1. MgCp2 adsorbed on bare monoclinic HfO2(-111), not dissociated, surface concentration 0.76E14 cm-2: HSE06-D3//r2SCAN+rVV10 (remark: not checked against measurements; partly dissociated, with a bond stretched by over 18%) E_ads (negative for stable adsorption) -2.43 eV
2. AlMe3 adsorbed on α-quartz SiO2(0001) with 9.7 geminal silanols per nm², not dissociated, surface concentration 0.70E14 cm-2: rev-vdW-DF2//r2SCAN+rVV10 (remark: the same calculation in r2SCAN+rVV10 missed its lab check; counts from the monomer, though the vapour can be largely dimers) E_ads (negative for stable adsorption) -0.83 eV
3. CF4 adsorbed on bare anatase TiO2(101), coverage 0.86 per nm², intact: RPBE-D3//r2SCAN+rVV10 (remark: not checked against measurements) E_ads (negative for stable adsorption) -0.12 eV
4. AlMe2(OiPr) adsorbed on bare Ta(110), not dissociated, surface concentration 0.81E14 cm-2: vdW-DF2 (remark: the same calculation in r2SCAN+rVV10 missed its lab check; counts from the monomer, though the vapour can be largely dimers; at best metastable, as a reacted form is lower in r2SCAN+rVV10) E_ads (negative for stable adsorption) -1.71 eV